Computed values

r²SCAN-D4//ωB97X-D3(BJ) gives the gas-phase dissociative electron attachment e⁻ + GeMe3(NHMe) → GeMe3 + NHMe⁻ (remark: not checked against measurements) a 0 K thermochemical limit for the reaction of 2.96 eV. PBE0-D3(BJ)//ωB97X-D3(BJ) predicts that the gas-phase dissociative ionization e⁻ + MoCl2(PMe3)2 → MoCl(PMe3)2⁺ + Cl + 2 e⁻ (remark: not checked against measurements; a ground state's spin is unsure) has a 0 K thermochemical limit for the reaction of 9.67 eV. B2GP-PLYP-D3(BJ)//ωB97X-D3(BJ) predicts that the gas-phase dissociative electron attachment e⁻ + FeCp(SiH3)(CO)2 → FeCp(CO)2⁻ + SiH3 (remark: not checked against measurements) has a 0 K thermochemical limit for the reaction of 0.70 eV. r²SCAN-D4//ωB97X-D3(BJ) predicts that the gas-phase electron-impact dissociative ionization GeF + e⁻ → F⁺ + Ge + 2e⁻ (remark: not checked against measurements; an atom's spin-orbit lowering may be too small) has a 0 K thermochemical limit for the reaction of 22.85 eV. ωB97M-V//ωB97X-D3(BJ) predicts that the gas-phase dissociative electron attachment e⁻ + SH(NEtMe) → SH⁻ + NEtMe (remark: not checked against measurements) has a 0 K thermochemical limit for the reaction of 0.24 eV. ωB97M-V//ωB97X-D3(BJ) predicts that the gas-phase dissociative electron attachment e⁻ + HfI(NMe2) → Hf(NMe2) + I⁻ (remark: not checked against measurements) has a 0 K thermochemical limit for the reaction of 0.65 eV. B2GP-PLYP-D3(BJ)//ωB97X-D3(BJ) predicts that the gas-phase dissociative electron attachment e⁻ + Bi(OMe) → Bi + OCH3⁻ (remark: not checked against measurements) has a 0 K thermochemical limit for the reaction of 0.74 eV. CCSD(T)//ωB97X-D3(BJ) gives electron-impact cracking of FeO(OH)₂ gas to FeO(OH)⁺ + OH + 2e⁻ (remark: not checked against measurements; some of this molecule's thresholds have a large triples correction; spin-contaminated) a 0 K thermochemical limit for the reaction of 12.63 eV. ωB97M-V//ωB97X-D3(BJ) predicts that the gas-phase dissociative electron attachment e⁻ + ZnCl(OSiH3) → Zn(OSiH3) + Cl⁻ (remark: not checked against measurements) has a 0 K thermochemical limit for the reaction of 0.89 eV. ωB97M-V//ωB97X-D3(BJ) gives the gas-phase dissociative ionization e⁻ + Pt(CO)2(PF3) → Pt(CO)(PF3) + CO⁺ + 2 e⁻ (remark: not checked against measurements) a 0 K thermochemical limit for the reaction of 15.32 eV. ωB97M-V//ωB97X-D3(BJ) predicts that the gas-phase dissociative ionization e⁻ + AsFBr2 → AsFBr + Br⁺ + 2 e⁻ (remark: not checked against measurements) has a 0 K thermochemical limit for the reaction of 14.31 eV. PBE0-D3(BJ)//ωB97X-D3(BJ) gives the gas-phase dissociative ionization e⁻ + Ir(hfac)(C2H4) → Ir(C2H4)⁺ + hfac + 2 e⁻ (hfac: hexafluoroacetylacetonato) (remark: not checked against measurements) a 0 K thermochemical limit for the reaction of 11.46 eV. B2GP-PLYP-D3(BJ)//ωB97X-D3(BJ) predicts that the gas-phase dissociative ionization e⁻ + Fe(CO)4(SMe2) → Fe(CO)3(SMe2)⁺ + CO + 2 e⁻ (remark: not checked against measurements; the double hybrid and the other functionals disagree; a ground state's spin is unsure) has a 0 K thermochemical limit for the reaction of 9.70 eV. B2GP-PLYP-D3(BJ)//ωB97X-D3(BJ) gives the gas-phase ion-pair formation e⁻ + Si(OMe)3(OCH2CF3) → Si(OMe)3⁺ + OCH2CF3⁻ + e⁻ (remark: not checked against measurements) a 0 K thermochemical limit for the reaction of 8.92 eV. CCSD(T)//ωB97X-D3(BJ) gives the gas-phase dissociative ionization e⁻ + SnMe2(NH2)2 → SnMe(NH2)2⁺ + CH3 + 2 e⁻ (remark: not checked against measurements) a 0 K thermochemical limit for the reaction of 9.19 eV. r²SCAN-D4//ωB97X-D3(BJ) predicts that the gas-phase electron-impact dissociative ionization e + CdI₂ → CdI⁺ + I + 2e (remark: not checked against measurements) has a 0 K thermochemical limit for the reaction of 11.07 eV.